Calculated properties

crystal & case & theory & remark & σ$_{MT}$(E = 100 eV) [Å²] & σ$_{MT}$(E = 300 eV) [Å²] & σ$_{MT}$(E = 1000 eV) [Å²] & σ$_{MT}$(E = 3000 eV) [Å²] \\
\hline
isolated neutral B–Xe atom pair & lowest electronic state found, classical scattering by the repulsive part of the potential, by centre-of-mass energy & scalar-relativistic ωB97M-V & not checked against measurements & 3.11 & 1.64 & 0.737 & 0.306 \\